First-principles data

## monoclinic V7Mo2(100) [No. 12], 9.0 Å slab
r²SCAN+rVV10 results
specific surface energy: 3.35 J m-2

## tetragonal ZrPd5As [No. 123], neutral zirconium self-interstitial, vs. pure elements, 28 atoms/cell
optB86b-vdW results
remark: doubtful: it includes the strain energy of another functional's geometry
defect formation energy: 1.48 eV

## monoclinic Nb2NiAs [No. 11]
r2SCAN results
electronic density of states near the Fermi level (within about 0.2 eV): 0.583 states/eV per atom

## trigonal RuRh2(11-20) [No. 164], 6.7 Å slab
HSE06 results
computed Eg: 0.00 eV

## orthorhombic Hf2TaCo4Ge2Si2 [No. 44]
PBEsol results
computed Eg: 0.00 eV

## hexagonal Ga3Bi(0001) [No. 194], 4.6 Å slab
LDA results
remark: doubtful
electron work function: 4.56 eV

## orthorhombic TaRh6Pt5(010) [No. 65], 5.8 Å slab
r2SCAN results
specific surface energy: 2.20 J m-2

## rhombohedral Cs2Rb3CuSb2 [No. 160]
HSE06 results
formation energy referenced to the R-3m phases of Cs5CuSb2 and Rb5CuSb2: -10.94 meV atom⁻¹

## tetragonal AgIn4(001) [No. 87], 4.9 Å slab
PBEsol results
remark: doubtful
electron work function: 4.20 eV

## BaSrPd2P2 [P-3m1], Se substituting for P, 1 in 8
PBEsol results
remark: doubtful
ΔE_sub: -0.77 eV

## rhombohedral In7PAs4Sb2 [No. 160], neutral arsenic on the indium site (site 3 of 7), vs. pure elements, 42 atoms/cell
LDA results
remark: doubtful: it includes the strain energy of another functional's geometry
defect formation energy: 1.22 eV

## triclinic In2Al5GeSb6 [No. 1], far configuration
r2SCAN results
remark: doubtful: the reference from which the result counts may be unsound
pair association energy (negative favors association): 0.093 eV